Calculated properties

Formula	Symmetry	Theory	Result
Ir4CuAl3	P4/mmm, no. 123	MACE-MPA-0 (machine-learned potential)	elastic constant C44 134.7 GPa; Poisson's ratio (Hill average) 0.309; longitudinal speed of sound in a polycrystal 5.364 km/s; transverse speed of sound in a polycrystal 2.818 km/s; elastic Debye temperature 394.0 K
InAl2P2As	P3m1, no. 156	PET-MAD-S 1.6 (machine-learned potential)	elastic constant C44 33.07 GPa; Poisson's ratio (Hill average) 0.276; Vickers hardness (empirical estimate) 5.595 GPa; longitudinal speed of sound in a polycrystal 5.704 km/s; transverse speed of sound in a polycrystal 3.172 km/s; elastic Debye temperature 370.0 K
Ti3CuAl2	P4/mmm, no. 123	MACE-MPA-0 (machine-learned potential)	elastic constant C44 97.02 GPa; Poisson's ratio (Hill average) 0.298; longitudinal speed of sound in a polycrystal 6.610 km/s; transverse speed of sound in a polycrystal 3.549 km/s; elastic Debye temperature 472.4 K
Zr3C2N	P-3m1, no. 164	MACE-MPA-0 (machine-learned potential)	elastic constant C44 188.6 GPa; Poisson's ratio (Hill average) 0.219; longitudinal speed of sound in a polycrystal 8.693 km/s; transverse speed of sound in a polycrystal 5.213 km/s; elastic Debye temperature 733.4 K
MgAuIn	F-43m, no. 216	GGA-PBEsol	elastic constant C44 22.97 GPa; Poisson's ratio (Hill average) 0.364; longitudinal speed of sound in a polycrystal 3.494 km/s; transverse speed of sound in a polycrystal 1.615 km/s; elastic Debye temperature 193.0 K
CuGePTe	R3m, no. 160	PET-OMAD-S (machine-learned potential)	elastic constant C44 24.58 GPa; Poisson's ratio (Hill average) 0.397
PbZnS2	R-3m	PET-OMat-S (machine-learned potential)	elastic constant C44 22.51 GPa; Poisson's ratio (Hill average) 0.427; longitudinal speed of sound in a polycrystal 3.411 km/s; transverse speed of sound in a polycrystal 1.218 km/s; elastic Debye temperature 148.3 K
Ta2GeC	P6_3/mmc, no. 194	PET-OMat-S (machine-learned potential)	elastic constant C44 146.6 GPa; Poisson's ratio (Hill average) 0.278; longitudinal speed of sound in a polycrystal 5.200 km/s; transverse speed of sound in a polycrystal 2.883 km/s; elastic Debye temperature 394.1 K